Within GW (G0W0 from HSE06), AlBiSe (Pnma) (on the lattice of AlBiTe) is found to have a calculated Eg of 1.9 eV.
Ca2ZnSi (Fm-3m, cubic) was studied in GGA-PBEsol, where its lowest optical phonon frequency at Γ (imaginary shown as negative) equals 116.4 cm^-1.
Within HLE17, LiLa2FeO6 (R-3, rhombohedral) (remark: not the ground state) is found to have a maximum site-projected spin moment of 2.665 μ_B.
Y2Co4In3 (P-3m1, trigonal) was studied in PBEsol+SOC, where its magnetic moment per atom equals 0.3 μB per atom.
Within HSE06+BSE, GaSCl (R3m, rhombohedral) is found to have an exciton binding energy (lowest direct state) of 0.382 eV, a spectral position of the lowest-energy bright exciton of 3.548 eV and a refractive index at 589 nm including excitonic effects of 2.221.
BaCr3O4 (Cmmm, orthorhombic) (same cell size and shape as BaMn3O4) was studied in GGA-PBEsol, where its density of states N(E) averaged over approximately EF ± 0.2 eV equals 0.741 states/eV per atom, its spin polarization near EF equals 61.54 % and its maximum site-projected spin moment equals 3.120 μ_B.
Within PBEsol+SOC, La4InGaN2 (P-6m2, hexagonal) is found to have a calculated Eg of 0.0 eV.
Within SevenNet-0+D3(BJ) (machine-learned potential), NaCdCO3F (P-6m2, hexagonal) is found to have a formation energy from the elements of -1.7 eV atom⁻¹.
As measured, unstrained Hf2Co (E9_3, Fd-3m) has a band gap of 0 eV (a metal, no gap). Within HSE, Hf2Co (I4/mcm, tetragonal) (same cell size and shape as Ta2Co) is found to have a calculated Eg of 0.0 eV.
Ru2FeNiAl4 (P4mm, tetragonal) was studied in HSE (remark: doubtful: the k-mesh, or the interpolation on it, may be too coarse), where its density of states N(E) averaged over approximately EF ± 0.2 eV equals 0.211 states/eV per atom and its spin polarization near EF equals 6.26 %.
Within HSE12s, LaAg3Al2 (P6/mmm, hexagonal) is found to have a density of states N(E) averaged over approximately EF ± 0.2 eV of 0.513 states/eV per atom.
Within r²SCAN+SOC, SnPb2TeO4Br2 (Amm2, orthorhombic) (-1.2% equibiaxial strain in (100)) is found to have a hole effective mass (harmonic mean over directions) of 1.067 m0, a strain energy per atom of 1.794 meV per atom and an average in-plane normal stress (+ tensile, − compressive) of -1.213 GPa.
Within GAM, Rb2AgCl (Cmcm) is found to have a formation energy from the elements of -0.9 eV atom⁻¹.
Co2AgCu2 (I4mm, tetragonal) was studied in GGA-PBEsol, where its cell volume per atom equals 12 A^3/atom.
CaScIrPt (Amm2) was studied in vdW-DF-C09, where its cell volume per atom equals 19 A^3/atom.
Within GGA-PBEsol, Zr2PtNiSi4 (Pm, monoclinic) (-1.5% equibiaxial strain in (100)) is found to have a density of states N(E) averaged over approximately EF ± 0.2 eV of 0.515 states/eV per atom, a strain energy per atom of 5.051 meV per atom and an average in-plane normal stress (+ tensile, − compressive) of -3.589 GPa.
Within r²SCAN-L, MgCoPtIn (P4/mmm, tetragonal) is found to have a density of states N(E) averaged over approximately EF ± 0.4 eV of 0.645 states/eV per atom.
MgZn3Se3Te (Amm2, orthorhombic) was studied in GGA-PBEsol, where its me* equals 0.11 m0.
ReTiSe4 (Cmmm, orthorhombic) was studied in PET-MAD-S 1.6 (machine-learned potential), where its cell volume per atom equals 22 A^3/atom.
C50H56F4N4S2 (P-1) was studied in PBEsol+D3(BJ) (remark: doubtful: it includes the strain energy of another functional's geometry), where its formation energy from the elements equals -0.1 eV atom⁻¹.
Within CHGNet 0.3.0 (machine-learned potential), Cs2ReF6 (P-3m1, trigonal) (-1.5% equibiaxial strain in (0001)) is found to have a cell volume per atom of 20 A^3/atom.
Within LDA+U, BiVCl6 (R-3, rhombohedral) is found to have a maximum site-projected spin moment of 1.865 μ_B.
CdPd5AlGa (I4mm, tetragonal) was studied in PET-OMat-S (machine-learned potential), where its elastic modulus C44 equals 60.98 GPa, its Poisson's ratio (Hill) equals 0.346, its speed of sound (longitudinal, polycrystalline) equals 4.425 km s⁻¹, its isotropic aggregate VS equals 2.148 km s⁻¹ and its θD from elastic constants equals 287.9 K.
Within HSE, Ca2LaAuTe4 (P2/m, monoclinic) is found to have a calculated Eg of 0.6 eV.